1. A-type lanthanum oxide, Mn-on-La substitution (MnLa), charge +2, spin 1, about C3v symmetry, nucleus: La with 7 O at 2.35 to 2.73 Å, 4.03 Å from the atom with the most spin, mean of 6 alike: DD-PBE0 on HSE06 geometries (remark: hardly checked against measurements for such a metal; the isotropic part lacks core polarization) ¹³⁹La Fermi contact hyperfine coupling 0.93 MHz, ¹³⁹La dipolar hyperfine term A_dip (A∥ = A_iso + 2A_dip) -0.36 MHz
2. monoclinic HfO2 (P21/c), La on Hf's site next to Si on Hf's site, charge 0, spin 1/2, about C1 symmetry, nucleus: La with 7 O at 2.22 to 2.60 Å, part of the defect, 4.41 Å from the atom with the most spin: HSE06 hybrid DFT (remark: a lower, rearranged state exists; the isotropic part lacks core polarization) ¹³⁹La Fermi contact hyperfine coupling 35.8 MHz, ¹³⁹La dipolar hyperfine term A_dip (A∥ = A_iso + 2A_dip) 9.62 MHz
3. HZO (Pc), La–Ta complex (LaHf–TaHf), polar orthorhombic phase, Hf and Zr in alternate (001) planes, charge +1, spin 1/2, about C1 symmetry, nucleus: La with 8 O at 2.29 to 2.96 Å, part of the defect, 2.32 Å from the atom with the most spin: HSE06 hybrid DFT (remark: a lower, rearranged state exists; the isotropic part lacks core polarization) ¹³⁹La Fermi contact hyperfine coupling 112 MHz, ¹³⁹La dipolar hyperfine term A_dip (A∥ = A_iso + 2A_dip) 47.7 MHz